DFT results

NdCrO3 [Pnma], (121) surface
functional: r2SCAN+U
H adsorption energy at an anion site: -0.33 eV

Sr2NiWO6 (strontium nickel tungstate) [No. 87], (1 0 1) slab, on: anion
functional: r2SCAN+U
H adsorption energy at an anion site: -0.46 eV

Ca2V3O8 [C2/m], (31-1) surface
functional: r2SCAN+U
H adsorption energy at an anion site: -0.54 eV

(1 0 0)-oriented MgV3O7 surface [No. 62]
functional: r2SCAN+U
H adsorption energy at an anion site: 0.02 eV

(0 1 0)-oriented Pr2Mo3O12 surface [No. 15]
functional: r2SCAN
H adsorption energy at an anion site: 0.29 eV

(0 1 0)-oriented YMnW2O8 surface [No. 2], on: anion, u: W 1.5
functional: r2SCAN+U with 1.5 eV on W
H adsorption energy at an anion site: 0.41 eV

(1 1 0)-oriented gadolinium titanate pyrochlore surface, on: anion
functional: r2SCAN+U
H adsorption energy at an anion site: -0.22 eV

(0 1 0)-oriented Sc2TiO5 surface [No. 36], on: anion
functional: r2SCAN+U
H adsorption energy at an anion site: -0.30 eV